Calculated properties

With B2GP-PLYP-D3(BJ)//ωB97X-D3(BJ), we obtain for the gas-phase dissociative electron attachment e⁻ + GeH3(NHMe) → GeH3 + NHMe⁻ (remark: not checked against measurements) a 0 K thermochemical threshold energy of 2.93 eV.
Calculations on an Au–B defect pair (Au_Si–B_Si) in c-Si (charge +1, spin 1/2, about C3v symmetry, nucleus: Au with 1 B at 2.23 Å and 3 Si at 2.51 Å, part of the defect, 2.23 Å from the atom with the most spin) with HSE (remark: sensitive to the k-mesh) yield a net spin within the atom's Voronoi cell of 0.134 electrons, a s-projected spin magnetization within the atom's PAW sphere of 0.016 electrons, a site-projected net spin of p character (PAW sphere) of 0.081 electrons and an integrated d spin density inside the atomic PAW sphere of 0.004 electrons.
Calculations on the gas-phase reaction SiI3N(CH3)2 → CH3NCH2 + SiHI3 with r2SCAN+rVV10//PBE0-D3(BJ) (remark: not checked against measurements) yield a molar reaction enthalpy at 298 K of 167.9 kJ mol⁻¹.
With ωB97M-V//ωB97X-D3(BJ), we obtain for gaseous MnI(CO) (name: carbonyliodomanganese) (remark: not checked against measurements; spin-contaminated) an adiabatic electron affinity E_ea of 1.24 eV.
With HSE06 on r2SCAN geometries, we obtain for 3C-SiC:As (F-43m, [As] = 1.8×10²¹ cm⁻³, 3.7% of Si sites) (periodic neutral impurities, r2SCAN lattice of the undoped host, spin-orbit coupling neglected) (remark: not checked against measurements) an E_F − E_C of 0.736 eV.
Calculations on a single Zn adatom on bare monoclinic ZrO2(-111) with GGA-PBEsol (remark: the same calculation in r2SCAN+rVV10 missed its lab check on barriers) yield a hopping diffusion barrier E_hop along the lowest-barrier direction of 0.212 eV and an adatom migration barrier for hopping in the second most favorable direction of 0.246 eV.
With HSE06 on r2SCAN geometries, we obtain for an In atom (bonded to 6 O at 2.13 to 2.32 Å) (the higher in coupling of 2 such) in amorphous InZnO_x (In/Zn = 5/1) (pristine structure from quench run 1) (remark: such values missed their lab check, which had only other elements; a learned potential made the glass) a ¹¹⁵In quadrupolar coupling constant C_Q of -158 MHz.
Calculations on the reaction Ni(Me-amd)* + H* → Ni* + HMe-amd* on Si-terminated NiSi2(111) (HMe-amd: N,N'-dimethylacetamidine, Me-amd: N,N'-dimethylacetamidinate) with harmonic transition-state theory on RPBE//rev-vdW-DF2 yield a log₁₀(k_1/s⁻¹), forward step, per site with θ = 1 for each adsorbed reactant, T = 200 °C of -2.9, a log₁₀(k_1/s⁻¹), forward step, per site with θ = 1 for each adsorbed reactant, T = 300 °C of -0.1, a log₁₀(k_1/s⁻¹), forward step, per site with θ = 1 for each adsorbed reactant, T = 400 °C of 1.9 and a log10 of the reverse rate constant in s⁻¹ at 300 °C, per site at unit coverages of 6.4.